We ran r2SCAN+rVV10//rev-vdW-DF2 on the reaction Al(EtCp)Cl2* → AlCl2* + (EtCp)* on Al-terminated NiAl(100) (remark: the same calculation in rev-vdW-DF2 missed its lab check; an adsorbate's ring lies on the surface, and has nearly left its metal) and found that its activation barrier from the adsorbed reactant is 0.09 eV.
We ran harmonic transition-state theory on RPBE//rev-vdW-DF2 on the CH3CHCHC* → CH2CHCHC* + H* step on the (101) face of Al/Cu-terminated θ-CuAl2 and found that its log10 of the forward rate constant in s⁻¹ (200 °C) is 0.0, its log10 of the forward rate constant in s⁻¹ (300 °C) is 2.2 and its log10 of the forward rate constant in s⁻¹ (400 °C) is 3.8.
When substitutional defect Co_Zr in an unsupported 1T-ZrS2 sheet one monolayer thick is calculated with r2SCAN+rVV10 with spin–orbit coupling (remark: such values missed their lab check), the transition level above valence band (+2/+1) is -0.33 eV, the transition level below conduction band (+2/+1) is 1.82 eV, the transition level relative to the vacuum level (+2/+1) is -7.09 eV, the transition level above valence band (+1/0) is -0.02 eV, the transition level below conduction band (+1/0) is 1.51 eV and the transition level relative to the vacuum level (+1/0) is -6.78 eV.
When the reaction IrF6* → IrF5* + F* on Si-terminated IrSi(011) (axes b < a < c) precovered with 7.6 Cl per nm² (1.57 nm² cell) is calculated with harmonic transition-state theory on RPBE//rev-vdW-DF2 (remark: the barrier may be too high, as the path starts above the reactants' lowest state; the layer rearranges into a higher form than its reference, and a lower one may exist; the saddle is mainly another motion than the bond's breaking; may be too fast, as any rise to the separated fragments isn't counted), the log10 of the forward rate constant in s⁻¹ (200 °C) is 8.7, the log10 of the forward rate constant in s⁻¹ (300 °C) is 9.4 and the log10 of the forward rate constant in s⁻¹ (400 °C) is 9.9.
We ran ωB97X-D3(BJ) on the transition state of the gas-phase protolysis Pt(CH3)2(cod) + H2O2 → Pt(CH3)(OOH)(cod) + CH4 (singlet path; cod: 1,5-cyclooctadiene) and found that its H-C distance (forming bond) is 1.35 Å and its H-C Mayer bond order (forming bond) is 0.51.
When the Al-Al pair (Al_{Hf}–Al_{Zr}) in HfZrO4 in No. 7 (polar orthorhombic, layer-by-layer Hf/Zr ordering on (001), defect charge -1, total spin 1/2, defect point group ≈ C1) is calculated with PBEsol on HSE06 geometries (remark: this charge is never the stable one), the net spin on all the Al atoms is -0.01 electrons, the net spin on all the Hf atoms is -0.01 electrons, the net spin on all the O atoms is 1.02 electrons and the net spin on all the Zr atoms is -0.01 electrons.
We ran r2SCAN+rVV10 on the band of the C-C stretch of CH bonded to two C and Ru (mixed with the bend of CH bonded to two C and Ru; C-C stretch of CH2 bonded to two C; the highest in wavenumber of 4 such; one mode per cell) at the reacting site after the step Ru(EtCp)2 → C14H17Ru* + H* (Ru(EtCp)2 dissociates at a C-H bond of an ethyl's CH3) on Ir(111), with a quarter layer of O in fcc hollows (2×2) (1.0 nm² supercell) (remark: not checked against measurements; the product may have lower forms) and found that its infrared intensity (per cell, field normal to the surface) is 0.3 km/mol.
When the reaction O-H* + SiCl4 → O-SiCl3* + HCl (first ligand exchange) on hydroxylated m-HfO2(-111) (2.3 terminal OH, 2.3 bridging OH and 2.3 H2O nm⁻²) (1.31 nm² surface cell) is calculated with HSE06-D3(BJ)//r2SCAN+rVV10 (remark: not checked against measurements; includes a rearrangement of the surface; other bonds change too; that state lies past the path's highest saddle), the adsorption energy before reaction (negative if bound) is -1.58 eV.